Computed values

- PbSn₄S₅ (#139): PW91 (remark: doubtful: it includes the strain energy of another functional's geometry) formation energy per atom -0.49 eV/atom
- RhCu3Al8 (C2): PBE (remark: doubtful: it includes the strain energy of another functional's geometry) formation energy per atom -0.30 eV/atom
- CoSi₂ (#191): SCAN (remark: doubtful: it includes the strain energy of another functional's geometry) formation energy per atom 0.50 eV/atom [measured: CoSi2 (Fm-3m): formation enthalpy -24.6 kcal/mol (298 K)]
- Ni₂Te₃O₉ (#176): PBE+U formation energy per atom -1.24 eV/atom
- Ba₂SrHf₃O₉ (#65): LDA (remark: doubtful: it includes the strain energy of another functional's geometry) formation energy per atom -3.87 eV/atom
- CdTiO₃ (#161): SevenNet-l3i5 (machine-learned potential) formation energy per atom -2.23 eV/atom [measured: CdTiO3 (phase not stated): formation enthalpy -2.5513 eV/atom (298 K)]
- ScAl₂As₃ (#187): PET-OMAD-S (machine-learned potential) formation energy per atom -0.58 eV/atom
- ordered Hf₀.₇₅Zr₀.₂₅O₂ (#121): RPBE (remark: doubtful: it includes the strain energy of another functional's geometry) formation energy per atom -3.28 eV/atom
- ordered Nb₀.₂₅Ta₀.₇₅O₂ (#12): PBE (remark: doubtful: it includes the strain energy of another functional's geometry) formation energy per atom -2.56 eV/atom
- Sb₂SSeI₂ (#31): MACE-MPA-0+D3(BJ) (machine-learned potential) formation energy per atom -0.53 eV/atom
- Hf₂Si₃C₅ (#160): optB88-vdW formation energy per atom 0.34 eV/atom
- Sc₂Ge₂Se₅ (#164): rev-vdW-DF2 formation energy per atom -1.04 eV/atom
- ScFeBC (#99): rVV10 (remark: doubtful: it includes the strain energy of another functional's geometry) formation energy per atom -0.21 eV/atom
- Pb₂InAsO₆ (#123): LDA formation energy per atom -1.45 eV/atom
- Al₂NP (#156): r2SCAN formation energy per atom -0.84 eV/atom
- Zr6CoAlSb (P-62c): PBE (remark: doubtful: it includes the strain energy of another functional's geometry) formation energy per atom -0.46 eV/atom
- Pb₂HfSnO₆ (#123): RPBE formation energy per atom -1.80 eV/atom
- Sn₃MoSe₈ (#187): LAK (remark: doubtful: it includes the strain energy of another functional's geometry) formation energy per atom -0.08 eV/atom
- Y₃Co₆Sn₅ (#71): PBE formation energy per atom -0.35 eV/atom
- HfSi₇C₄Ge₄ (#156): LDA (remark: doubtful: it includes the strain energy of another functional's geometry) formation energy per atom 0.14 eV/atom
- Ba₃HfPb₂O₉ (#123): PBE formation energy per atom -2.23 eV/atom
- cubic perovskite AlBiO₃ (#221): PBE formation energy per atom -2.02 eV/atom
- KLaSn2Se6 (P4/mmm): r2SCAN (remark: doubtful: it includes the strain energy of another functional's geometry) formation energy per atom -0.89 eV/atom
- BiCo₆InN₂ (#123): RPBE (remark: doubtful: it includes the strain energy of another functional's geometry) formation energy per atom 0.26 eV/atom